Calculated properties

According to PBEsol, cubic Al$_{2}$FeLaO$_{6}$ (Fm$\bar{3}$m, No. 225) (remark: not the ground state; doubtful) has a DOS within ~0.2 eV of E$_{F}$ of 0.293 states/eV per atom and a spin polarisation near the Fermi level of -61.84 %.
According to LDA, tetragonal BiTh$_{2}$N$_{2}$ (I4/mmm, No. 139) (pressurized to 2 GPa) has a DOS within ~0.2 eV of E$_{F}$ of 0.172 states/eV per atom.
According to vdW-DF-cx, orthorhombic CuNiCo$_{2}$ (Imm2, No. 44) has a DOS within ~0.2 eV of E$_{F}$ of 1.105 states/eV per atom, an average band velocity magnitude at E$_{F}$ of 2.529 10⁵ m/s, a spin polarisation near the Fermi level of -70.53 % and a largest atomic spin magnetic moment of 1.578 μB.
At the PBE+D3 level, orthorhombic AlCu$_{6}$Ge (Pmm2, No. 25) (biaxially strained by +2% in the (100) plane) shows a DOS within ~0.2 eV of E$_{F}$ of 0.275 states/eV per atom.
According to SCAN, TiMoN (I41md) (+1.2% uniaxial strain along [100]) has a DOS within ~0.2 eV of E$_{F}$ of 0.753 states/eV per atom.
At the PBE level, orthorhombic Pb$_{7}$La$_{3}$ (Cmmm, No. 65) shows a DOS within ~0.2 eV of E$_{F}$ of 0.548 states/eV per atom.
According to PBE, monoclinic NiCo$_{2}$FeB$_{4}$ (Pm, No. 6) (-4.5% (100) biaxial strain, out-of-plane dimension fixed) has a DOS within ~0.2 eV of E$_{F}$ of 0.259 states/eV per atom, a largest atomic spin magnetic moment of 0.150 μB and an average in-plane stress (σ$_{xx}$ + σ$_{yy}$)/2 (tensile > 0) of -37.51 GPa.
At the PBEsol level, B11 AgTi (P4/nmm, No. 129) (biaxially strained by -0.8% in the (110) plane) shows a DOS within ~0.2 eV of E$_{F}$ of 0.437 states/eV per atom, an average band velocity magnitude at E$_{F}$ of 3.980 10⁵ m/s, a ΔE vs. the undeformed cell of 0.989 meV atom⁻¹ and an average in-plane stress (σ$_{xx}$ + σ$_{yy}$)/2 (tensile > 0) of -1.060 GPa.
According to PBE+U, cubic TiYO$_{3}$ (Pm$\bar{3}$m, No. 221) has a DOS within ~0.2 eV of E$_{F}$ of 0.430 states/eV per atom.
At the LDA level, SnSeTe (P3m1) (+2% biaxial strain in the (0001) plane, other dimensions held) shows a DOS within ~0.2 eV of E$_{F}$ of 0.547 states/eV per atom and an average band velocity magnitude at E$_{F}$ of 7.204 10⁵ m/s.
According to LAK, hexagonal Hg$_{2}$Th (P6$_{3}$/mmc, No. 194) (biaxially strained by -3.6% in the (10$\bar{1}$0) plane) has a DOS within ~0.2 eV of E$_{F}$ of 0.395 states/eV per atom.
At the PBEsol level, tetragonal RuZrSr$_{2}$O$_{6}$ (I4/m, No. 87) (pressurized to 1.5 GPa) shows a DOS within ~0.2 eV of E$_{F}$ of 0.259 states/eV per atom, a spin polarisation near the Fermi level of -91.57 % and a largest atomic spin magnetic moment of 1.386 μB.
At the LDA level, MnP-type PtGe (Pnma) (+1.6% biaxial strain in the (001) plane) shows a DOS within ~0.2 eV of E$_{F}$ of 0.249 states/eV per atom.
According to PBEsol, orthorhombic Al$_{2}$Ga$_{3}$NSb$_{4}$ (Imm2, No. 44) has a DOS within ~0.2 eV of E$_{F}$ of 0.135 states/eV per atom.
At the MS2 level, MgIr2Al (Fm-3m) shows a DOS within ~0.2 eV of E$_{F}$ of 0.291 states/eV per atom and an average band velocity magnitude at E$_{F}$ of 9.161 10⁵ m/s.
At the r2SCAN level, trigonal TaBiC$_{2}$ (P3m1, No. 156) shows a DOS within ~0.2 eV of E$_{F}$ of 0.327 states/eV per atom.
At the PBE level, orthorhombic RuOsB$_{4}$ (Pmm2, No. 25) (biaxially strained by +2% in the (001) plane) shows a DOS within ~0.2 eV of E$_{F}$ of 0.216 states/eV per atom.
According to PBE, tetragonal BiInSb$_{2}$ (P$\bar{4}$m2, No. 115) (lattice parameters set to InAuSb$_{2}$ values) has a DOS within ~0.2 eV of E$_{F}$ of 0.285 states/eV per atom and an average band velocity magnitude at E$_{F}$ of 4.877 10⁵ m/s.
According to r2SCAN, tetragonal Au$_{4}$NCl (I$\bar{4}$m2, No. 119) (pressurized to 4 GPa) has a DOS within ~0.2 eV of E$_{F}$ of 0.174 states/eV per atom.
According to r2SCAN+D3(BJ), trigonal Ti$_{3}$Se$_{5}$Te (P3m1, No. 156) (lattice parameters set to Hf$_{3}$Se$_{5}$Te values) (remark: doubtful) has a DOS within ~0.2 eV of E$_{F}$ of 0.157 states/eV per atom.
At the r2SCAN level, tetragonal Co$_{2}$SrAs$_{2}$ (I4/mmm, No. 139) shows a DOS within ~0.2 eV of E$_{F}$ of 0.515 states/eV per atom, a spin polarisation near the Fermi level of 21.12 % and a largest atomic spin magnetic moment of 0.745 μB.
At the PBE level, FeCl2 (P42/mnm) (remark: not the ground state; doubtful) shows a DOS within ~0.2 eV of E$_{F}$ of 1.182 states/eV per atom.
At the PBE level, trigonal MoW$_{2}$Nb$_{3}$ (P3m1, No. 156) (-0.8% axial strain in the [11$\bar{2}$0] direction) shows a DOS within ~0.2 eV of E$_{F}$ of 0.644 states/eV per atom, a ΔE vs. the undeformed cell of 0.768 meV atom⁻¹ and a σ$_{uniaxial}$ (tensile > 0) of -1.667 GPa.
According to r2SCAN, CSi5 (P3m1) (remark: doubtful) has a DOS within ~0.2 eV of E$_{F}$ of 0.059 states/eV per atom.